With PBEsol+D3, we obtain for KLaSn2O6 (I-42m) (-2.25% (001) biaxial strain, out-of-plane dimension fixed) a m_e* of 0.31 m_0.
With MACE-MPA-0 (machine-learned potential), we obtain for Mg3Zn5O8 (Pm) a volume of 12.9 Å3/atom.
Calculations on TaVS5 (Amm2) with DFT-PBE yield a near-Fermi-level density of states (DOS, window half-width ≈ 0.2 eV) of 0.619 states/eV per atom, a spin polarization near E_F of 39.47 % and a maximum atom-resolved spin moment of 1.050 μ_B.
Calculations on hcp Nb (P6_3/mmc) with WC (remark: doubtful: it includes the strain energy of another functional's geometry) yield a structural energy difference ΔE relative to the bcc phase of 317.6 meV/atom.